Calculated properties

Task: estimate the r²SCAN result for a neutral Ti vacancy in TiRh3 [Pm-3m] (32-atom cell).
Answer: electronic density of states near the Fermi level (within about 0.4 eV) 0.914 states/eV per atom

Experiment gives K (Im-3m) a plasma energy of 3.84 eV (300 K, extrapolated from infrared, Drude fit from infrared).
Q: What does PBEsol give for K [Fm-3m]?
A: The electronic density of states near the Fermi level (within about 0.4 eV) is 0.795 states/eV per atom, the unscreened plasma energy averaged over polarisation directions is 4.228 eV and the direction-averaged ρλ is 21.81 10⁻¹⁶ Ω m².

Q: What does PBE give for Co substituting for Pd (site 1 of 2) in Pd3Li3Al2 [Pmm2] (1 in 12)?
A: The electronic density of states near the Fermi level (within about 0.4 eV) is 0.463 states/eV per atom, the spin polarisation in the vicinity of the Fermi level is -13.13 %, the M_tot per cell is 1.455 Bohr magnetons and the maximum atom-resolved spin moment is 1.293 Bohr magnetons.

Task: estimate the PBE+D3(BJ) result for a Bi-for-Se substitution (next to 3 Mo) in NbMoSe4 [P-6m2] (6.25% Bi) (remark: doubtful).
Answer: electronic density of states near the Fermi level (within about 0.4 eV) 0.525 states/eV per atom

Q: What does PBE give for Hf2Zr2TiAlN6 [C2]?
A: The electronic density of states near the Fermi level (within about 0.4 eV) is 0.269 states/eV per atom.

Task: estimate the PBE result for a Sc-for-Y substitution in a sheet of YCI (1 in 8).
Answer: electronic density of states near the Fermi level (within about 0.4 eV) 0.266 states/eV per atom

Task: estimate the WC result for Pt (remark: doubtful).
Answer: electronic density of states near the Fermi level (within about 0.4 eV) 1.555 states/eV per atom

Q: What does r²SCAN give for ordered MnS0.5Se0.5 [C2/m] (under +3.6% of biaxial strain in the (11-20) plane ({110} on the underlying cubic axes)) (remark: not the ground state)?
A: The electronic density of states near the Fermi level (within about 0.4 eV) is 0.292 states/eV per atom, the spin polarisation in the vicinity of the Fermi level is 13.04 % and the maximum atom-resolved spin moment is 4.265 Bohr magnetons.

Q: What does PBE give for a C-for-O substitution (6-fold site) in tetragonal YBa2Cu3O6 (16.7% C)?
A: The electronic density of states near the Fermi level (within about 0.4 eV) is 0.452 states/eV per atom.

Q: What does PBE give for the neutral As vacancy in BaTi2As2O [P4/mmm] (24-atom cell)?
A: The electronic density of states near the Fermi level (within about 0.4 eV) is 0.677 states/eV per atom.

Task: estimate the LDA result for Ga2AsBi [R3m].
Answer: electronic density of states near the Fermi level (within about 0.4 eV) 0.115 states/eV per atom

Q: What does PBE give for the neutral O vacancy (site 2 of 4) in TiIr3O8 [P2/m] (24-atom cell)?
A: The electronic density of states near the Fermi level (within about 0.4 eV) is 0.447 states/eV per atom.